Calculated properties

AlBN2 (space group R3m), +2% biaxial strain in the (0001) plane, other dimensions held by r²SCAN (remark: doubtful) -> hole eff. mass (directional harmonic avg.) 0.620 mₑ
Cs₂ZrBr₃I₃ (space group R3m, #160), +2% equibiaxial strain in (0001) by r²SCAN -> hole eff. mass (directional harmonic avg.) 0.908 mₑ, strain energy 1.795 meV per atom, ⟨σ∥⟩ (tension positive) 0.355 GPa
lithium niobium oxide Li₇NbO₆ (space group R3, #146), ε_biax = +2% in the (0001) plane, all other strains zero by r²SCAN -> hole eff. mass (directional harmonic avg.) 1.271 mₑ
Ga₂BP₃ (space group Imm2, #44), -1.5% equibiaxial strain in (001) by GGA-PBEsol -> hole eff. mass (directional harmonic avg.) 0.242 mₑ, strain energy 4.618 meV per atom, ⟨σ∥⟩ (tension positive) -2.985 GPa
SnGe₅N₈ (space group R3̄m, #166) by GGA-PBEsol (remark: doubtful) -> hole eff. mass (directional harmonic avg.) 0.809 mₑ
GeSn2S3Se3, sheet by MS2 -> hole eff. mass (directional harmonic avg.) 0.543 mₑ
YInGa₄Al₂N₈ (space group Pm, #6) by GLLB-SC -> hole eff. mass (directional harmonic avg.) 0.886 mₑ
magnesium cadmium selenide Mg₄CdSe₅ (space group R3m, #160) by r²SCAN -> hole eff. mass (directional harmonic avg.) 0.524 mₑ
Sn3GeSi2N8 (space group Pm), -1.5% uniaxial strain along [010] by GGA-PBE (remark: doubtful) -> hole eff. mass (directional harmonic avg.) 1.485 mₑ
KLaSiS₄ (space group P2₁/m, #11), under uniaxial strain of -1% in the [100] direction by BLYP+D3(BJ) (remark: doubtful) -> hole eff. mass (directional harmonic avg.) 0.739 mₑ
lithium metathioborate (LiBS₂) (space group I4̄2d, #122) by GGA-PBE -> hole eff. mass (directional harmonic avg.) 0.495 mₑ
alpha-Ga₄GeO₈, -1% equibiaxial strain in (010) by PBE+D3 -> hole eff. mass (directional harmonic avg.) 3.140 mₑ
lithium carbide LiC (space group Immm, #71), +2% equibiaxial strain in (010) by GGA-PBEsol -> hole eff. mass (directional harmonic avg.) 1.770 mₑ, strain energy 2.265 meV per atom, ⟨σ∥⟩ (tension positive) 1.791 GPa
cadmium magnesium tin oxide CdMgSn₂O₆ (space group R3, #146), ε_biax = +2.4% in the (112̄0) plane, all other strains zero by r²SCAN+D3(BJ) -> hole eff. mass (directional harmonic avg.) 2.391 mₑ
InGa2Al2P5 (space group Imm2) by vdW-DF-cx -> hole eff. mass (directional harmonic avg.) 0.252 mₑ
SnO (space group Pmn21), -1% biaxial strain in the (010) plane by r²SCAN+rVV10 -> hole eff. mass (directional harmonic avg.) 0.751 mₑ, strain energy 0.969 meV per atom, ⟨σ∥⟩ (tension positive) -0.840 GPa
titanium tungsten oxide TiWO₅ (space group Pmc2₁, #26) by GGA-PBEsol (remark: doubtful) -> hole eff. mass (directional harmonic avg.) 4.088 mₑ
Sc3InN4 (space group C2/m) by GGA-PBEsol -> hole eff. mass (directional harmonic avg.) 0.564 mₑ
ZrSnS2Se2 (space group P3m1) by optB88-vdW -> hole eff. mass (directional harmonic avg.) 0.320 mₑ
In4Al2As5Sb (space group Cm) by SCAN -> hole eff. mass (directional harmonic avg.) 0.084 mₑ
ScInN2 (space group R-3m), +4.5% uniaxial strain along [1-100], other dimensions held by GGA-PBE (remark: doubtful) -> hole eff. mass (directional harmonic avg.) 0.434 mₑ
barium scandium oxide Ba₃Sc₂O₆ (space group I4/mmm, #139) by DFT-LDA -> hole eff. mass (directional harmonic avg.) 1.314 mₑ
AgGaSiO₄ (space group I2₁2₁2₁, #24), external pressure of 3 GPa by GGA-PBEsol -> hole eff. mass (directional harmonic avg.) 1.615 mₑ
indium gallium oxide In₃GaO₆ (space group R3, #146) by GGA-PBE (remark: doubtful) -> hole eff. mass (directional harmonic avg.) 1.688 mₑ
fluorite-type barium chloride, under uniaxial strain of -1.5% in the [001] direction by DFT-LDA -> hole eff. mass (directional harmonic avg.) 1.015 mₑ, strain energy 1.043 meV per atom, σ (uniaxial, tension positive) -0.708 GPa
WMoS4 (space group Pmma), on the lattice of WMoSe4 by r²SCAN+rVV10 -> hole eff. mass (directional harmonic avg.) 0.751 mₑ
CaSnSe2 (space group R-3m), +2.25% biaxial strain in the (11-20) plane by GGA-PBE -> hole eff. mass (directional harmonic avg.) 0.289 mₑ, strain energy 7.611 meV per atom, ⟨σ∥⟩ (tension positive) 1.940 GPa
beryllium magnesium mercury sulfide BeMg₃Hg₃S₇ (space group R3m, #160), +0.5% equibiaxial strain in (0001) by DFT-LDA -> hole eff. mass (directional harmonic avg.) 0.305 mₑ, strain energy 0.287 meV per atom, ⟨σ∥⟩ (tension positive) 0.458 GPa
AgI (space group Fm-3m) by GGA-PBEsol -> hole eff. mass (directional harmonic avg.) 0.363 mₑ
h-boron nitride, -1.5% equibiaxial strain in (0001) by rev-vdW-DF2 (remark: doubtful) -> hole eff. mass (directional harmonic avg.) 0.953 mₑ
Ag₂PbGeSe₄ (space group I4̄, #82) by GGA-PBEsol -> hole eff. mass (directional harmonic avg.) 0.573 mₑ
Hf2Zr2S3Se5 (space group P3m1), +3% biaxial strain in the (0001) plane, other dimensions held by PBE+D3(BJ) -> hole eff. mass (directional harmonic avg.) 0.337 mₑ, strain energy 18.27 meV per atom, ⟨σ∥⟩ (tension positive) 4.013 GPa